| compound | case | functional | remark | dissociation energy at 0 K [eV] |
|---|---|---|---|---|
| the gas-phase dissociation ZrCl3(OMe)⁺ → ZrCl3⁺ + OCH3 | - | ωB97M-V//ωB97X-D3(BJ) | not checked against measurements | 2.28 |
| gas-phase dissociation Ni(OAc)⁺ → Ni + OAc⁺ (rearranged) | - | ωB97M-V//ωB97X-D3(BJ) | not checked against measurements | 3.79 |
| gas-phase dissociation Co(acac)3⁻ → Co(acac)2⁻ + acac | acac: acetylacetonato | ωB97M-V//ωB97X-D3(BJ) | not checked against measurements; a ground state's spin is unsure | 3.95 |
| bond cleavage in isolated AlH(OH)2⁻ giving AlH(OH) + OH⁻ | - | ωB97M-V//ωB97X-D3(BJ) | not checked against measurements; the ion is at best metastable | 3.73 |
| gas-phase dissociation MoMeF⁺ → MoMe⁺ + F | - | ωB97M-V//ωB97X-D3(BJ) | not checked against measurements | 4.45 |
| the gas-phase dissociation GaF3(py)⁺ (in loosely held pieces) → GaF2(py)⁺ + F | py: pyridine | ωB97M-V//ωB97X-D3(BJ) | not checked against measurements | 1.46 |
| the gas-phase dissociation SnH(NMe2)⁻ → Sn(NMe2)⁻ + H | - | ωB97M-V//ωB97X-D3(BJ) | not checked against measurements | 2.70 |
| MoOCl⁺ + NH2 dissociation channel of isolated MoOCl(NH2)⁺ | - | ωB97M-V//ωB97X-D3(BJ) | not checked against measurements | 3.83 |
| removal of one neutral oxygen atom from gaseous Hf(O)H⁻ to leave HfH⁻ | - | ωB97M-V//ωB97X-D3(BJ) | not checked against measurements | 8.88 |
| gas-phase dissociation Me2O⁺ → OCH3 + CH3⁺ | parent molecule: dimethyl ether | ωB97M-V//ωB97X-D3(BJ) | not checked against measurements | 3.49 |
| removal of one neutral bromine atom from gaseous NbBr5⁻ to leave NbBr4⁻ | - | ωB97M-V//ωB97X-D3(BJ) | not checked against measurements; far from the other functionals | 2.58 |
| gas-phase dissociation TiCl3(SMe)⁺ → TiCl3 + SMe⁺ | - | ωB97M-V//ωB97X-D3(BJ) | not checked against measurements; unsure, as CCSD(T) disagrees | 2.39 |
| gas-phase dissociation YH(vinyl)2⁺ (rearranged) → YH(vinyl)⁺ + C2H3 | - | ωB97M-V//ωB97X-D3(BJ) | not checked against measurements | 3.69 |
| gas-phase dissociation TaEtCl4⁻ → TaCl4⁻ + C2H5 | - | ωB97M-V//ωB97X-D3(BJ) | not checked against measurements; a ground state's spin is unsure | 2.51 |
| breakup of free RhCl(PF3)2⁺ into the PF3⁺ fragment ion and its neutral partner RhCl(PF3) | - | ωB97M-V//ωB97X-D3(BJ) | not checked against measurements; a ground state's spin is unsure | 4.36 |
| gas-phase dissociation SnCl3(SMe)⁻ → SnCl2(SMe)⁻ + Cl | - | ωB97M-V//ωB97X-D3(BJ) | not checked against measurements | 2.07 |
| gas-phase dissociation THF⁺ → C4H7O⁺ (SMILES [CH]1CCCO1) + H | parent molecule: tetrahydrofuran | ωB97M-V//ωB97X-D3(BJ) | not checked against measurements | 0.82 |
| gas-phase dissociation PH(OMe)⁻ → P(OMe)⁻ + H | - | ωB97M-V//ωB97X-D3(BJ) | not checked against measurements | 3.29 |
| gas-phase dissociation IrCp(CNMe)⁺ → Ir(CNMe) + Cp⁺ | CNMe: methyl isocyanide | ωB97M-V//ωB97X-D3(BJ) | not checked against measurements | 5.53 |
| gas-phase dissociation Zr(CH2Ph)Cl3⁺ (rearranged) → Zr(CH2Ph)Cl2 + Cl⁺ | - | ωB97M-V//ωB97X-D3(BJ) | not checked against measurements | 10.19 |
| gas-phase dissociation acnac⁻ → CH3CCHC(O)CH3⁻ + NMe | parent molecule: the neutral radical of the 4-methylamino-3-penten-2-onato ligand | ωB97M-V//ωB97X-D3(BJ) | not checked against measurements | 4.85 |
| the gas-phase dissociation AlFCl2⁻ → AlFCl⁻ + Cl | - | ωB97M-V//ωB97X-D3(BJ) | not checked against measurements | 3.86 |
| gas-phase dissociation Ti(OMe)3(SMe)⁻ → Ti(OMe)3 + SMe⁻ | - | ωB97M-V//ωB97X-D3(BJ) | not checked against measurements | 1.96 |
| gas-phase dissociation PdCp(OH)⁺ → Pd(OH)⁺ + Cp | - | ωB97M-V//ωB97X-D3(BJ) | not checked against measurements | 3.56 |